Calculated properties

HSE06//r2SCAN+rVV10 predicts that Br-adsorbed InP(110) (θ = 10.9 Br/nm², initially adsorbate-free surface) (1.47 nm² slab cell) (remark: a rebuilt layer, which a real surface needn't reach; r2SCAN+rVV10 missed its lab check on level shifts) has a ΔE_vac vs. the unmodified surface (referenced to the potential deep in the slab) of 1.36 eV.
r2SCAN+rVV10 predicts that a free-standing (100) film of 6 cation layers cut from cubic (Fm-3m) HfO2 (with 1 H2O taken up on each face per 25 Å² cell) (remark: this method missed its lab check; the film left that phase as it relaxed, and what it became depends on the search; the bare film was held to its symmetry) has a [E(slab + n H2O) − E(bare slab) − n E(H2O)]/n of -4.643 eV.
r2SCAN on r2SCAN+rVV10 geometries gives a surface Pd atom (bonded to H and 9 Pd, and to Si of the adsorbate; 0.1 Å above the adsorbate-free surface's top heavy atom; one of 6 alike) beside reacted trisilylamine (split into H6NSi3 (on Pd) and 3 × H (on Pd)) on uncovered (111) face of palladium (surface concentration Γ = 0.95 nm⁻²) (remark: other products may be lower) an atoms-in-molecules (AIM) charge on Pd in the ground state of -0.31 e, a Pd Bader charge (core-hole state, incl. hole charge) of -0.03 e and a range of initial-state Pd 3d5/2 core-level shifts among like atoms (max − min) of 0.14 eV.
r2SCAN ΔSCF on r2SCAN+rVV10 geometries predicts that an Al atom (bonded to 3 C, and to O of the surface) of intact adsorbed Al2Me6 on hydroxylated α-Al2O3(0001) surface with 15.3 bridging OH groups per nm² (surface concentration Γ = 0.73 nm⁻²) (remark: its lab check passed, but had no case like this; partly dissociated, with a bond stretched by over 18%; its calibration, in a metal, may not carry over) has an Al 2p3/2 binding energy (referenced to the vacuum level of the adsorbate-free surface, calibrated to one measured line) of 77.20 eV.
HSE06 on r2SCAN geometries gives an O atom (bonded to 2 In and 1 Ga; 3.38 Å from the defect) at interstitial H (charge +1; as a hydroxyl; nearest metals Ga at 2.5 Å, In at 2.6 Å, In at 2.8 Å, In at 2.8 Å and In at 3.1 Å) in a-In–Ga–Zn–O with cation ratio In:Ga:Zn = 2:3:1 (remark: such values missed their lab check; a learned potential made the glass) a C_Q(¹⁷O) of 5.53 MHz.
DLPNO-CCSD(T)/CBS//B3LYP-D4 plus ωB97M-V/SMD solvation gives the wet-etch step in which aqueous F⁻ breaks the Si-Sn bond of the SiGeSn cluster model SiH2(OH)-SnH3 (microsolvated by 3 extra waters, 1 mol/L etchant, associative route) (remark: this method missed its lab check; no saddle was found, so a constrained structure stands in for it; in ωB97M-V/SMD it lies below a neighboring minimum, so is no barrier from that side) a free energy of the second transition state (Si–Sn bond breaking) relative to the isolated reactants at 25 °C of 33.6 kJ mol⁻¹.
r2SCAN gives the (N_C–Vac_C) defect complex in diamond (C) (charge +1, C3v symmetry, atom: the defect's N, with 3 C as neighbours) a largest eigenvalue of the on-site force-constant matrix (all other atoms held fixed) of 42.6 eV/Å², a second-largest eigenvalue of the single-atom Hessian (all other atoms frozen) of 41.5 eV/Å² and an on-site force constant along the softest direction (all other atoms fixed) of 24.6 eV/Å².
r2SCAN+rVV10 on r2SCAN geometries gives one impact of a neutral 25 eV Cl atom on Mo(110) without adsorbates (normal incidence, aimed 0.1 Å from the topmost Mo atom, impact parameters 0.10 Å to top-layer Mo and 1.47 Å to Mo lying 2.1 Å below the top, slab temperature 0 K, at maximum force on the projectile) (remark: not checked against measurements; one trajectory, not a mean) a relative potential energy (reference: substrate at rest, projectile far from the surface) of 18.28 eV.
RPBE//r2SCAN+rVV10 gives the reaction O(surface) + 2 HBr(g) → 2 Br(surface) + H2O(g) on initially bare rutile SnO2(110), after replacing 2.3 O per nm² by 2 Br each (1.29 nm² cell) (remark: not checked against measurements; sensitive to the slab's thickness) a ΔEr averaged over coverage from 0 to this value of -1.41 eV and a mean reaction energy between 1.6 nm⁻² and this coverage of -1.13 eV.
HSE06//r2SCAN+rVV10 predicts that 4H-SiC(0001), with one H on each top Si atom, after replacing 3.1 H per nm² by Cl (0.98 nm² cell) (remark: on the hexagonally stacked one of this polytype's two terraces; r2SCAN+rVV10 missed its lab check on level shifts) has a ΔE_vac vs. the unmodified surface (referenced to the potential deep in the slab) of 0.45 eV.
a mean-field microkinetic model on r2SCAN+rVV10//rev-vdW-DF2 (worse than guessing on published processes) predicts that thermal ALD TiSi2 (substrate: C49-TiSi2(021) with a < c < b, termination: Si, pulse order: TiCl4, SiH3Cl) (doses: 10 Pa for 2 s then 100 Pa for 10 s, with 5 s purges) (remark: this model missed its lab check; some by-products' volatility is assumed; saturation is unsure, as dense layers rebuild the surface; no growth of TiSi2; that may be false, as this functional puts deposition too far uphill) has a net GPC (Si, 400 °C) of -0.044 atoms/nm² and a net GPC (Ti, 400 °C) of -0.022 atoms/nm².
HSE06 predicts that Cl on O's site next to Zn on Ga's site in beta-Ga2O3 (C2/m) (in its lowest form at each charge) (remark: the supercell may bias an open shell's anisotropy; a charge isn't stable at this strain; not checked against measurements) has a thermodynamic transition level ε(+1/0) relative to the valence band maximum under -2% biaxial strain in the (001) plane of 0.395 eV.
rev-vdW-DF2 gives the reaction Mo((CH3)3CN)2(N(CH3)2)2(g) + 5 SiHCl3(g) → MoSi2(s) + 3 SiCl4(g) + 2 CH3C(CH2)CH3(g) + 4 HCN(g) + 6 H2(g) + 3 HCl(g) (remark: this method missed its lab check, putting depositions too far uphill) an electronic energy change of the reaction, ΔE of 9.72 eV, a ΔG at 200 °C with each gas at 1 bar of 0.50 eV, a ΔG at 300 °C with each gas at 1 bar of -1.10 eV and a ΔG at 400 °C with each gas at 1 bar of -2.70 eV.
r2SCAN+rVV10//rev-vdW-DF2 predicts that the reaction RuF5* + Al* → RuF4* + AlF* on Ru(0001) precovered with 13.8 Al per nm² (1.02 nm² cell) (remark: the same calculation in rev-vdW-DF2 missed its lab check on clean surfaces' barriers; an adsorbed state may be short-lived; it may split as it lands; the surface itself rearranges; the barrier may be too high, as the path starts above the reactants' lowest state; further bonds break past the saddle) has an ETS − EIS, with the reactants adsorbed separately as the initial state of 2.10 eV.
r2SCAN gives the (F_O–La_Zr) defect complex in HfZrO4 (Pc, monoclinic) (polar orthorhombic phase, Hf and Zr in alternate (001) planes, charge 0, on the O site with 2 Zr at 2.04 to 2.16 Å and 1 Hf at 2.13 Å, atom: F with 1 Hf at 2.11 Å, 1 Zr at 2.21 Å, 1 La at 2.27 Å and 4 O at 2.33 to 2.70 Å, part of the defect) a QTAIM atomic charge of F in the ground state of -0.80 e.
HSE06 gives the (Fe_Ga–N_i) defect complex in wurtzite GaN (charge +1, spin 5/2, about C1 symmetry, nucleus: Ga with 4 N at 1.93 to 1.96 Å, 3.17 Å from the atom with the most spin) (remark: a state with opposed spins is lower; not HSE06's ground state) a ⁶⁹Ga quadrupolar coupling constant CQ of 4.80 MHz, an EFG asymmetry (Vxx − Vyy)/Vzz of 0.71, a spin density integrated over the atom's Voronoi cell of 0.008 electrons, a s contribution to the site's PAW-sphere spin magnetisation of 0.002 electrons, a PAW-sphere p spin population of the atom of 0.004 electrons and an atomic d spin population ρd (PAW sphere) of 0.003 electrons.
HSE06 ΔSCF on r2SCAN geometries predicts that amorphous In-Ga-O with In:Ga = 3:1 (no defects) (remark: such values missed their lab check; a learned potential made the glass) has a shift in the mean O 1s − Ga 2p binding-energy difference vs. crystalline β-Ga2O3, averaged over 8 quenched samples of -0.41 eV, a relative chemical shift of the mean O 1s binding energy with respect to Ga 2p, vs. crystalline β-Ga2O3, lowest of 8 quenched samples of -0.50 eV, a change in mean BE difference (O 1s minus Ga 2p) relative to crystalline β-Ga2O3, upper extreme of 8 quenched samples of -0.33 eV, a spread (1 SD) of the change in the mean O 1s − Ga 2p core-level binding energy separation among 8 quenched structures of 0.06 eV, an average over 8 quenched samples of the change in the mean O 1s less In 3d binding-energy difference relative to crystalline In2O3 of -0.04 eV and a change in the average core-level binding-energy difference O 1s minus In 3d from crystalline In2O3, minimum among 8 quenched samples of -0.09 eV.
ωB97X-D3(BJ) gives the SiBr2(OH)2···H2O precursor complex on the gas-phase protolysis pathway to SiBr(OH)3 + HBr (S = 0) a H–Br distance (bond formed in the reaction) of 3.14 angstrom and a hydrogen-bromine bond order from Mayer analysis for the bond that the reaction forms of 0.00.
LAK on r2SCAN geometries predicts that an In atom (bonded to 6 O; 3.49 Å from the defect) at an O vacancy (charge 0; the missing O was bonded to 1 In, 1 Ga and 2 Zn; nearest metals Ga at 1.7 Å, Zn at 2.0 Å, In at 2.4 Å, Zn at 2.5 Å and Ga at 3.2 Å) in a-In–Ga–Zn–O with cation ratio In:Ga:Zn = 3:2:1 (remark: such values missed their lab check, which had only other elements; a learned potential made the glass) has a ¹¹⁵In quadrupolar coupling constant C_Q of 98 MHz.
harmonic transition-state theory on optB88-vdW//rev-vdW-DF2 gives the reaction RhCp(CO)2* + O* → Rh(cyclo[CCHCHCHCH])(CO)2* + OH* on Rh(100) (remark: the same calculation in rev-vdW-DF2 missed its lab check on barriers; an adsorbate's ring lies on the surface, and has nearly left its metal) a log10 k_fwd (s⁻¹ per site, unit coverages) at 200 °C of 0.5, a log10 k_fwd (s⁻¹ per site, unit coverages) at 300 °C of 2.6, a log10 k_fwd (s⁻¹ per site, unit coverages) at 400 °C of 4.1 and a log10 of the reverse reaction rate per site in s⁻¹ at unit coverages and 300 °C of -3.0.
r2SCAN predicts that diffusion of the pair of substitutional S and a vacancy on Si sites along the coincidence interface of C54 TiSi2(001) with N-terminated wurtzite AlN(000-1) (interface built from 4 and 9 surface cells respectively, rotated 0.1° relative to each other, AlN strain components 2.5% and 1.9%, shortest cell edge a and longest c) (remark: this method missed its lab check; an idealized interface) has a segregation energy of the defect from the TiSi2 lattice interior (negative = trapped at the boundary) of -2.09 eV.
r2SCAN ΔSCF on r2SCAN+rVV10 geometries gives an N atom (bonded to 2 C and Si) of intact adsorbed SiMe2(NMe2)2 on bare In0.5Ga0.5As(110) (coverage 0.69 per nm²) (remark: its lab check passed, but had no case like this; the alloy is an ordered stand-in) a N 1s binding energy (referenced to the vacuum level of the adsorbate-free surface, calibrated to one measured line) of 403.68 eV.
PBEsol on HSE06 geometries gives Ir_Si in β-Si3N4 (charge 0, spin 1/2, about Cs symmetry, nucleus: N with 3 Si at 1.72 Å, 4.41 Å from the atom with the most spin) a ¹⁴N Fermi contact hyperfine constant of 3.60 MHz, a ¹⁴N dipolar HFCC A_dip (A∥ = A_iso + 2A_dip) of 0.95 MHz, a quadrupolar coupling constant CQ for nitrogen-14 of -2.05 MHz and a spin density integrated over the atom's Voronoi cell of 0.018 electrons.
r2SCAN+rVV10 gives the reaction Si-O + NH3 → Si-NH2 + H-O of one molecule with one Si-O bond in borosilicate glass with four B to 15 Si (modelled as Si30B8O72) (at one 1.61 Å bond picked as typical, with the attacked Si bonded to 4 O, and the leaving O to 2 Si at an angle of 148° to the bond, in the product) (remark: the glass is a bond-switching model) a net charge on the attacked Si by Bader partitioning of 3.23 e, a net Bader charge on the departing O of -1.50 e, a partial charge (Bader) on the molecule's N of -1.62 e and a Bader effective charge of the H atom that undergoes transfer of 0.65 e.
HSE06 ΔSCF on r2SCAN+rVV10 geometries gives an N atom (in C6H18N3Sn; bonded to 2 C and Sn) of reacted Sn(NMe2)4 (split into C6H18N3Sn (on Ge) and C2H6N (on Ge)) on clean Ge(100)-p(2×2) surface with asymmetric dimers (surface concentration Γ = 0.78 nm⁻²) (remark: not checked against measurements; other products may be lower) a N 1s core-level shift relative to N bonded to 2 C and Sn in gas-phase Sn(NMe2)4 of -0.84 eV.
HSE06 on r2SCAN geometries gives an O atom (bonded to 2 Ga and 1 Zn; 3.02 Å from the defect) at interstitial H (charge -1; as a hydroxyl; nearest metals Zn at 2.3 Å, Ga at 2.4 Å, Ga at 2.5 Å, Zn at 2.6 Å and Ga at 3.3 Å) in amorphous Ga-Zn-O with Ga:Zn = 2:1 (remark: such values missed their lab check; a learned potential made the glass; it may ionize in a larger cell; metals trap two of the electrons) a C_Q(¹⁷O) of 5.38 MHz.
LAK on r2SCAN geometries predicts that an O atom (bonded to 4 In; 3.06 Å from the defect) at an O vacancy holding two H (charge 0; as two H on metals; the missing O was bonded to 3 In; nearest metals In at 1.8 Å, In at 2.2 Å, In at 2.3 Å, In at 3.1 Å and In at 3.3 Å) in amorphous In-Zn-O with In:Zn = 5:1 (remark: such values missed their lab check; a learned potential made the glass; includes a lasting rearrangement of the glass) has a C_Q(¹⁷O) of -2.53 MHz.
RPBE//r2SCAN+rVV10 predicts that the reaction O-H* + Mn(MeCp)(CO)3 → O-Mn(CO)3* + MeCpH (first ligand exchange) on α-cristobalite SiO2(101) with 4.9 single Si-OH groups per nm² (in-plane supercell area 1.63 nm²) (remark: not checked against measurements) has an adsorption energy before reaction (negative if bound) of 0.20 eV, an overall reaction energy, from separated reactants to separated products of 1.91 eV, a product-complex energy relative to the separated reactants (products adsorbed, not yet desorbed) of 2.17 eV and an E_des (product) of -0.26 eV.
r2SCAN-D4/SMD//B3LYP-D4 predicts that the aqueous cleavage of the Si-C bond of Si(OH)2F-CH3 (a cluster model of a low-k organosilicate) by water (helped by ethylenediamine) (3 further explicit waters, etchant at 1 mol/L, associative path) (remark: this method missed its lab check) has a G(reactant complex) − G(separated reactants) at 25 °C of -7.1 kJ mol⁻¹, a G_rel of the 1st TS (Si–O formation with 2-fold H transfer, 25 °C, separated reactants as reference) of 43.4 kJ mol⁻¹, a Gibbs free energy of the intermediate (adduct) relative to the separated reactants at 25 °C of 22.6 kJ mol⁻¹, a second transition-state free energy at 25 °C for silicon–carbon bond cleavage with 2 hydrogen transfers, referenced to infinitely separated reactants of 114.4 kJ mol⁻¹ and a ΔGPC relative to isolated reactants (T = 25 °C) of -100.8 kJ mol⁻¹.
HSE06 on r2SCAN geometries predicts that a Ga atom (bonded to 4 O at 1.82 to 1.90 Å) in a-In–Ga–Zn–O with cation ratio In:Ga:Zn = 1:1:2 (quenched structure 7, no defects) (remark: such values missed their lab check; a learned potential made the glass; the sign means little, as η is near 1) has a ⁷¹Ga QCC (C_Q) of 11.2 MHz.
ωB97M-V//ωB97X-D3(BJ) gives the gas-phase dissociation Sb(OH)(OiPr)2⁺ → Sb(OiPr)2 + OH⁺ (remark: not checked against measurements) an E_diss at 0 K of 7.88 eV.
PBEsol on r2SCAN geometries gives Pd interstitial in a-Hf41Si11N48 (relaxed from the largest voids, site-averaged) (remark: not checked against measurements; a learned potential made the glass) a solution energy relative to bulk Pd of -0.61 eV.